vapor-phase protonolysis of Nb(N(CH3)2)5 with HI, yielding Nb(N(CH3)2)4I + HN(CH3)2 by PW6B95-D3(BJ)//ωB97X-D3(BJ) (remark: the same calculation in ωB97M-V missed its lab check on transition metals' reaction enthalpies) -> enthalpy of reaction at 298 K -103.3 kJ/mol
Si(CH3)4 + HBr → SiBr(CH3)3 + CH4 (gas-phase protonolysis) by PW6B95-D3(BJ)//ωB97X-D3(BJ) -> enthalpy of reaction at 298 K -114.3 kJ/mol
vapor-phase conversion of Pt(CH3)2(CO)2 into Pt(SiH2Cl)(CH3)2Cl(CO)2 via SiH2Cl2 oxidative addition by PBE0-D3(BJ)//ωB97X-D3(BJ) (remark: the same calculation in ωB97M-V missed its lab check on transition metals' reaction enthalpies; the path may end in a higher isomer of the product) -> enthalpy of reaction at 298 K 50.8 kJ/mol
metathesis reaction YCl3 + SiH(CH3)3 → YHCl2 + SiCl(CH3)3 in the gas phase by PW6B95-D3(BJ)//ωB97X-D3(BJ) (remark: not checked against measurements) -> enthalpy of reaction at 298 K 119.7 kJ/mol
homogeneous gas-phase reaction of the Sn(N(CH3)2)4 precursor with Si2H6 (silylated product Sn(N(CH3)2)3(SiH3), byproduct SiH3N(CH3)2) by PW6B95-D3(BJ)//ωB97X-D3(BJ) (remark: not checked against measurements) -> enthalpy of reaction at 298 K -68.9 kJ/mol
the gas-phase abstraction SiF4 + SiCl3 → SiF3 + SiCl3F by PW6B95-D3(BJ)//ωB97X-D3(BJ) -> enthalpy of reaction at 298 K 40.8 kJ/mol
the gas-phase protolysis AlH(CH3)I + HI → AlHI2 + CH4 by PBE0-D3(BJ)//ωB97X-D3(BJ) -> enthalpy of reaction at 298 K -143.1 kJ/mol
gas-phase protolysis Ru(CH3)Cp(CO)2 + CH3CH2OH → Ru(CH3CH2O)Cp(CO)2 + CH4 by PBE0-D3(BJ)//ωB97X-D3(BJ) (remark: the same calculation in ωB97M-V missed its lab check on transition metals' reaction enthalpies) -> enthalpy of reaction at 298 K 7.9 kJ/mol
InHCl2 + H2 → InH2Cl + HCl (gas-phase protonolysis) by CCSD(T)//ωB97X-D3(BJ) -> enthalpy of reaction at 298 K 97.5 kJ/mol
reaction ZrF4(g) + SiHCl3(g) → Zr(SiCl3)F3(g) + HF(g) by r²SCAN-D4//ωB97X-D3(BJ) (remark: not checked against measurements; an atom bridges the metal and another atom in the product) -> enthalpy of reaction at 298 K 219.7 kJ/mol
vapor-phase conversion of CoCl2 into Co(NH2)2Cl2 via N2H4 oxidative addition by PBE0-D3(BJ)//ωB97X-D3(BJ) (remark: the same calculation in ωB97M-V missed its lab check on transition metals' reaction enthalpies; a ground state's spin is unsure) -> enthalpy of reaction at 298 K 24.4 kJ/mol
metathesis reaction TiH3Br + AlH3 → TiH4 + AlH2Br in the gas phase by r²SCAN-D4//ωB97X-D3(BJ) (remark: not checked against measurements) -> enthalpy of reaction at 298 K 56.2 kJ/mol
the gas-phase protolysis Ta(CH3)2(OH)Cl2 + H2O → Ta(CH3)(OH)2Cl2 + CH4 by CCSD(T)//ωB97X-D3(BJ) (remark: the same calculation in ωB97M-V missed its lab check on transition metals' reaction enthalpies) -> enthalpy of reaction at 298 K -144.4 kJ/mol
metathesis reaction SiHF3 + BH3 → SiH2F2 + BH2F in the gas phase by PBE0-D3(BJ)//ωB97X-D3(BJ) (remark: not checked against measurements) -> enthalpy of reaction at 298 K 4.8 kJ/mol
the gas-phase ligand exchange InCl3 + SiH(CH3)3 → InHCl2 + SiCl(CH3)3 by PW6B95-D3(BJ)//ωB97X-D3(BJ) (remark: not checked against measurements) -> enthalpy of reaction at 298 K -24.7 kJ/mol
metathesis reaction HfH3F + SiH4 → HfH4 + SiH3F in the gas phase by CCSD(T)//ωB97X-D3(BJ) (remark: not checked against measurements) -> enthalpy of reaction at 298 K 131.6 kJ/mol
WO(NH2)3Cl + NH3 → WO(NH2)4 + HCl (gas-phase protonolysis) by ωB97M-V//ωB97X-D3(BJ) (remark: this method missed its lab check on transition metals' reaction enthalpies) -> enthalpy of reaction at 298 K 99.5 kJ/mol, free enthalpy of reaction ΔrG at 100 °C and 1 bar 99.3 kJ/mol, free enthalpy of reaction ΔrG at 200 °C and 1 bar 99.0 kJ/mol, free enthalpy of reaction ΔrG at 300 °C and 1 bar 98.5 kJ/mol, free enthalpy of reaction ΔrG at 400 °C and 1 bar 97.8 kJ/mol
gas-phase ligand exchange Ir(acac)(cod) + Al(CH3)3 → Ir(CH3)(cod) + Al(acac)(CH3)2, acac: acetylacetonate, cod: 1,5-cyclooctadiene by r²SCAN-D4//ωB97X-D3(BJ) (remark: not checked against measurements) -> enthalpy of reaction at 298 K -43.3 kJ/mol
metathesis reaction Mo(CH3)3Cl2 + Al(CH3)3 → Mo(CH3)4Cl + Al(CH3)2Cl in the gas phase by ωB97M-V//ωB97X-D3(BJ) (remark: not checked against measurements) -> enthalpy of reaction at 298 K -28.4 kJ/mol, free enthalpy of reaction ΔrG at 100 °C and 1 bar -27.9 kJ/mol, free enthalpy of reaction ΔrG at 200 °C and 1 bar -29.0 kJ/mol, free enthalpy of reaction ΔrG at 300 °C and 1 bar -30.2 kJ/mol, free enthalpy of reaction ΔrG at 400 °C and 1 bar -31.7 kJ/mol
gas-phase reaction Rh(C2H4)2(acac) + HBr → RhH(C2H4)2(acac)Br, acac: acetylacetonate by ωB97M-V//ωB97X-D3(BJ) (remark: this method missed its lab check on transition metals' reaction enthalpies) -> enthalpy of reaction at 298 K -18.3 kJ/mol, free enthalpy of reaction ΔrG at 100 °C and 1 bar 30.6 kJ/mol, free enthalpy of reaction ΔrG at 200 °C and 1 bar 44.0 kJ/mol, free enthalpy of reaction ΔrG at 300 °C and 1 bar 57.3 kJ/mol, free enthalpy of reaction ΔrG at 400 °C and 1 bar 70.6 kJ/mol
gas-phase insertion Pt(MeCp)(CH3)3 + SiHCl → Pt(SiHClCH3)(MeCp)(CH3)2 by PBE0-D3(BJ)//ωB97X-D3(BJ) (remark: the same calculation in ωB97M-V missed its lab check on transition metals' reaction enthalpies) -> enthalpy of reaction at 298 K -347.5 kJ/mol
BI2CH3 + HI → BI3 + CH4 (gas-phase protonolysis) by PW6B95-D3(BJ)//ωB97X-D3(BJ) -> enthalpy of reaction at 298 K -44.3 kJ/mol
the gas-phase protolysis SiHCl3 + PH3 → PH2SiCl3 + H2 by PW6B95-D3(BJ)//ωB97X-D3(BJ) -> enthalpy of reaction at 298 K -12.9 kJ/mol
PtH(CH3)(CO)2 + H2 → PtH2(CO)2 + CH4 (gas-phase protonolysis) by r²SCAN-D4//ωB97X-D3(BJ) (remark: the same calculation in ωB97M-V missed its lab check on transition metals' reaction enthalpies) -> enthalpy of reaction at 298 K -63.1 kJ/mol
insertion WO2Cl2(g) + GeH2(g) → WO2(GeH2Cl)Cl(g) by PW6B95-D3(BJ)//ωB97X-D3(BJ) (remark: the same calculation in ωB97M-V missed its lab check on transition metals' reaction enthalpies) -> enthalpy of reaction at 298 K -124.9 kJ/mol
TiF4 + CH3CH2OH → Ti(CH3CH2O)F3 + HF (gas-phase protonolysis) by CCSD(T)//ωB97X-D3(BJ) (remark: the same calculation in ωB97M-V missed its lab check on transition metals' reaction enthalpies) -> enthalpy of reaction at 298 K 8.2 kJ/mol
the gas-phase protolysis CrO2Cl2 + (CH3)3CNH2 → CrO2((CH3)3CNH)Cl + HCl by PW6B95-D3(BJ)//ωB97X-D3(BJ) (remark: the same calculation in ωB97M-V missed its lab check on transition metals' reaction enthalpies) -> enthalpy of reaction at 298 K -11.4 kJ/mol
metathesis reaction RhH2Cl + BH3 → RhH3 + BH2Cl in the gas phase by CCSD(T)//ωB97X-D3(BJ) (remark: not checked against measurements) -> enthalpy of reaction at 298 K -65.9 kJ/mol
gas-phase abstraction TaH3Cp2 + Br → TaH2Cp2 + HBr by PW6B95-D3(BJ)//ωB97X-D3(BJ) (remark: the same calculation in ωB97M-V missed its lab check on transition metals' reaction enthalpies; strong spin-orbit coupling is left out) -> enthalpy of reaction at 298 K -98.5 kJ/mol
the gas-phase oxidative addition IrH(PF3)3 + HCl → IrH2Cl(PF3)3 by r²SCAN-D4//ωB97X-D3(BJ) (remark: the same calculation in ωB97M-V missed its lab check on transition metals' reaction enthalpies) -> enthalpy of reaction at 298 K -119.9 kJ/mol
metathesis reaction NbHCl4 + BH3 → NbH2Cl3 + BH2Cl in the gas phase by PW6B95-D3(BJ)//ωB97X-D3(BJ) (remark: not checked against measurements) -> enthalpy of reaction at 298 K 33.2 kJ/mol
reaction SiBr4(g) + Si2Cl6(g) → SiBr3SiCl3(g) + SiBrCl3(g) by r²SCAN-D4//ωB97X-D3(BJ) (remark: not checked against measurements) -> enthalpy of reaction at 298 K -7.8 kJ/mol